DFT results

PBEsol on HSE06 geometries gives the fluorine-hydrogen pair (F_O–H_i) in alpha-quartz silicon(IV) oxide (charge +1, spin 1/2, about C1 symmetry, nucleus: O with 2 Si at 1.57 to 1.62 Å, 2.25 Å from the atom with the most spin) (remark: this charge is never the stable one) an isotropic ¹⁷O hyperfine coupling a of -45.6 MHz, an axial ¹⁷O hyperfine coupling b (A∥ = a + 2b) of -10.4 MHz, a quadrupole coupling eQVzz/h of ¹⁷O of -5.47 MHz and a net spin on the atom (in its Voronoi cell) of 0.061 electrons.
r2SCAN on HSE06 geometries predicts that the gallium-oxygen pair (Ga_Zn–O_i) in indium gallium zinc oxide (P2/m, No. 10) (Ga and Zn ordered in rows, charge 0, spin 1/2, about C1 symmetry, nucleus: O with 2 Ga at 1.81 to 1.88 Å, part of the defect and with the most spin) (remark: this charge is never the stable one; in a test radical the isotropic part was over 25% off the all-electron value) has an isotropic ¹⁷O hyperfine coupling a of -86.6 MHz and an axial ¹⁷O hyperfine coupling b (A∥ = a + 2b) of -87.3 MHz.
PBEsol on HSE06 geometries predicts that Zr on Al's site in α-Al2O3 (R-3c) (charge 0, spin 1/2, about C1 symmetry, nucleus: O with 3 Al at 1.80 to 1.95 Å and 1 Zr at 2.07 Å, 2.07 Å from the atom with the most spin) has an isotropic ¹⁷O hyperfine coupling a of 0.99 MHz, an axial ¹⁷O hyperfine coupling b (A∥ = a + 2b) of -6.52 MHz, a quadrupole coupling eQVzz/h of ¹⁷O of 2.19 MHz and a net spin on the atom (in its Voronoi cell) of 0.071 electrons.
PBEsol on HSE06 geometries gives an arsenic-for-oxygen substitution (As_O) in monoclinic hafnium(IV) oxide (P21/c, No. 14) (charge 0, spin 1/2, on the O site with 3 Hf at a mean 2.08 Å, about C1 symmetry, nucleus: O with 4 Hf at 2.16 to 2.24 Å, 2.79 Å from the atom with the most spin) (remark: this charge is never the stable one) an isotropic ¹⁷O hyperfine coupling a of -36.9 MHz, an axial ¹⁷O hyperfine coupling b (A∥ = a + 2b) of -10.1 MHz, a quadrupole coupling eQVzz/h of ¹⁷O of -0.52 MHz and a net spin on the atom (in its Voronoi cell) of 0.079 electrons.
r2SCAN on HSE06 geometries predicts that a cobalt-for-zinc substitution (Co_Zn) in wurtzite zinc monoxide (P63mc, No. 186) (charge +1, spin 2, about Cs symmetry, nucleus: O with 1 Co at 1.89 Å and 3 Zn at 2.02 to 2.03 Å, 1.89 Å from the atom with the most spin, mean of 3 alike) (remark: in a test radical the isotropic part was over 25% off the all-electron value) has an isotropic ¹⁷O hyperfine coupling a of -17.5 MHz and an axial ¹⁷O hyperfine coupling b (A∥ = a + 2b) of -3.57 MHz.